Calculated properties

compound  space group  case  theory  remark  result
adsorbate-free Si(001)-(2×1)  -  reaction AsH3(g) → AsH2* + H* (dissociative adsorption) at neighbouring atoms of two dimers in one row (bare Si and bare Si), 2.36 nm² simulation cell  HSE06-D3(BJ)//r2SCAN+rVV10  not checked against measurements  E_ads of the unreacted molecule (negative = bound) -1.20 eV
ionizing collision of an electron with a free Ta(O)H molecule producing TaO + H⁺ + 2e  -  -  r2SCAN-D4//ωB97X-D3(BJ)  not checked against measurements; a ground state's spin is unsure  Eth (thermochemical, 0 K) 16.36 eV
BN  F-43m  -  PBEsol (partly with r2SCAN force constants)  -  highest phonon frequency ν_max 38.0 THz; speed of sound of the slow TA branch averaged over all directions 10.2 km/s; angle-averaged fast transverse acoustic (FTA) wave speed 11.1 km/s; compressional wave speed averaged over propagation directions 16.2 km/s
a single Cu adatom at an A step (with a square microfacet), with Mg in every second site of its edge, of Cu(111)  -  -  r2SCAN+rVV10  the adatom is metastable, as it's lower once it enters or rearranges the surface; the added element's arrangement is assumed  nearest-neighbor Cu distance at the step foot 2.33 Å; net Bader charge at the bottom of the step -0.25 e; magnitude of the Hirshfeld spin moment at the step's foot 0.00 μ_B
a-InGaZnO4 (low density, 5.53 g/cc)  -  Ga atom (bonded to 4 O at 1.81 to 1.89 Å), defect-free quenched configuration #5  DFT (r2SCAN)  such values missed their lab check; a learned potential made the glass  NQCC C_Q for Ga-71 -15.3 MHz; electric-field-gradient (EFG) asymmetry η 0.72
a-InGaZnO (In:Ga:Zn = 3:1:2)  -  O atom (bonded to 2 In, 1 Ga and 1 Zn at 1.88 to 2.19 Å), defect-free quenched configuration #7  r2SCAN with semicore states  such values missed their lab check; a learned potential made the glass  electric quadrupole coupling constant C_Q of the O-17 nucleus 2.39 MHz
gas-phase dissociative ionization e⁻ + MeNH2 → NHMe⁺ (rearranged) + H + 2 e⁻  -  parent molecule: methylamine  B2GP-PLYP-D3(BJ)//ωB97X-D3(BJ)  this method's mean absolute error is over its lab check's limit  Eth (thermochemical, 0 K) 10.08 eV
the reaction CH2OH* → CHOH* + H* on Si-terminated TaSi2(10-12)  -  -  optB88-vdW//rev-vdW-DF2  not checked against measurements; the surface itself rearranges  reaction energy at infinite separation of the adsorbed species 0.42 eV